DFT results

compound	symmetry	system	theory	remark	aggregate shear-wave velocity V_S [km/s]	elastic-constant Debye temperature T_D [K]
Ag2CdBr2I2	P1	-	GFN1-xTB (tight binding)	-	1.007	102.6
tetragonal Hf₂FeIr₂CoGa₂	P4̄m2	-	HSE06	-	2.679	362.1
rhombohedral CoMn₂VO₆	R3	-	PBEsol	doubtful	3.554	562.8
orthorhombic Hf₂ZrN	Cmmm	-	HSE06	-	2.742	348.2
tetragonal Hf₆VCrMn₈	I4/mmm	in the unit cell of Ti₆VCrMn₈	r²SCAN	doubtful	2.847	409.1
monoclinic Au₂HgSiS₃Se	Cm	in the unit cell of Ag₂HgSiS₃Se	r²SCAN	-	1.165	137.6
trigonal Co₆PdGe₄	P3m1	-	PBEsol	-	2.257	326.3
orthorhombic Mn₂IrCo₂PdAl₂	Imma	-	SevenNet-l3i5 (machine-learned potential)	-	2.356	334.5
cubic RaO	F4̄3m	-	GAM	-	1.241	134.5
CoPt4Cu3	I4/mmm	-	PBEsol	-	2.214	313.3
tetragonal Co₄PtPd₂Ni₃	P4mm	-	PBEsol	-	2.939	429.2
Ca3Cr2O7	I4/mmm	-	PBEsol	not the ground state	4.442	663.7
Au2Cu2SnBi	Cmcm	-	PET-OMat-S (machine-learned potential)	-	1.391	173.2
hexagonal AgHF₂	P6₃/mmc	-	HSE06	doubtful: two programs disagree under PBEsol	1.158	160.0
trigonal AcRuCoO₆	P3̄1c	-	PET-OMat-S (machine-learned potential)	-	2.518	355.1
rhombohedral LaNi₂TaO₆	R3	-	PBEsol	-	2.636	391.3